Compound & Case & Theory & Remark & Result \\
\hline
InGaZnO4 (amorphous, quench rate = 3 K/ps) & Ga atom (bonded to 4 O; 1.95 Å from the defect) at an O vacancy holding one H (charge +1; as H on metal; the missing O was bonded to 2 Ga and 1 Zn; nearest metals Ga at 1.8 Å, Ga at 2.0 Å, Zn at 2.7 Å, Zn at 2.9 Å and Zn at 3.2 Å) & DFT (r2SCAN) & not checked against measurements; a learned potential made the glass; without the cell's charged background, about 0.2 eV higher per unit of positive charge; with the core hole its sign may differ & ΔEB(Ga 1s, initial state) with respect to the pristine-film Ga average 0.28 eV; Ga 1s BE shift (initial state only, same atom, defective minus pristine) 0.11 eV \\
hydroxylated (10-10) facet of hexagonal wurtzite ZnO holding 3.0 H2O molecules per nm² alongside 3.0 terminal and 3.0 bridging OH groups per nm² & band of the bend of OH bonded to three Zn (mixed with the wag of OH2 bonded to Zn; the lower in wavenumber of 2 such; 4 modes per cell), slab model with a cell area of 1.3 nm² & r²SCAN+rVV10 & not checked against measurements & out-of-plane IR intensity per cell 17 km/mol \\
alpha-NaHg & at the r2SCAN equilibrium geometry, lattice constants ordered c < a < b & LAK & - & ballistic conductance per unit area across the (001) plane 0.477 ×10¹⁵ S/m²; ballistic conductance per unit area across the (100) plane 0.433 ×10¹⁵ S/m²; ballistic conductance per unit area across the (010) plane 0.274 ×10¹⁵ S/m²; ballistic conductance per unit area across the (110) plane 0.405 ×10¹⁵ S/m²; ballistic conductance per unit area across the (101) plane 0.486 ×10¹⁵ S/m²; ballistic conductance per unit area across the (011) plane 0.449 ×10¹⁵ S/m² \\
N2 on Si-terminated h-MoSi2(10-11) & - & rev-vdW-DF2 & the surface itself rearranges & d(N_ads–Si_surf), shortest 2.06 Å; d(N_ads–Mo_surf), shortest 1.97 Å; N-N bond length of the adsorbed species 1.16 Å \\
superlattice built from repeated rutile TiO2/HfO2 (100) bilayers & alternating 2 and 2 cation planes, zero stress, space group Pc, ideal rutile axes & r²SCAN+rVV10 & not checked against measurements; undoped rutile TiO2 comes out much too soft & average polar shift of Ti in the a direction 0.000 Å; average polar displacement of Ti along b 0.007 Å; avg. Ti polar shift ∥ c 0.199 Å \\
non-crystalline TiO2 with 4.1 surface OH groups per square nanometer & H2O adsorbed on a full inhibitor layer of butylphosphonic acid (bound by BuPO3H2 + OH* → PC4H10O3* + H2O; 3.4 per nm²), 1.46 nm² periodic slab model & rev-vdW-DF2//r²SCAN+rVV10 & r2SCAN+rVV10 missed its lab check on layers' densities and losses; one patch of a glass that a learned potential made & non-dissociative adsorption energy (negative if bound) -0.64 eV \\
the gas-phase dissociative ionization e⁻ + Ru(dmbd)(CO)2 → Ru(CO)2⁺ + dmbd + 2 e⁻ & dmbd: 2,3-dimethylbutadiene & ωB97M-V//ωB97X-D3(BJ) & not checked against measurements & thermochemical reaction threshold ΔE(0 K) 9.96 eV \\
gas-phase dissociative ionization e⁻ + Ge(dmamp) → Ge⁺ + dmamp + 2 e⁻ & dmamp: 1-dimethylamino-2-methyl-2-propoxo & B2GP-PLYP-D3(BJ)//ωB97X-D3(BJ) & not checked against measurements & thermochemical reaction threshold ΔE(0 K) 12.21 eV \\
wurtzite InN & Sn_In defect, q = +1, defect density 1×10²⁰ cm⁻³, without phonon-carrier scattering, orientational average & r²SCAN + T-matrix and Boltzmann transport & this method missed its lab check on dopants that give free carriers; the defect's scattering is probably a little low & decrease in the lattice contribution to the thermal conductivity at 300 K 17 %; extra thermal resistivity at T = 300 K 1.8 m K/kW \\
gas-phase dissociation SiMe(OH) → Si(OH) + CH3 & - & r²SCAN-D4//ωB97X-D3(BJ) & not checked against measurements & D_0 2.93 eV \\
conversion of one adsorbed N2H4 to 2 adsorbed NH2 species on the ruthenium (0001) surface precovered by NH at an areal density of 9.8 per nm² & periodic surface cell of 1.02 square nanometres & rev-vdW-DF2 & the barrier may be too high, as the path starts above the reactants' lowest state; the layer rearranges into a higher form than its reference, and a lower one may exist & length of the breaking N-N bond at the TS 1.77 Å; magnitude of the TS imaginary frequency with the slab atoms held fixed 479 cm-1; Q_ads^TS (Bader, net) -0.11 e; ZPE correction to Ea,fwd -0.09 eV \\
gas-phase ion-pair formation e⁻ + InH(OMe) → In(OMe)⁺ + H⁻ + e⁻ & - & B2GP-PLYP-D3(BJ)//ωB97X-D3(BJ) & not checked against measurements & thermochemical reaction threshold ΔE(0 K) 8.55 eV \\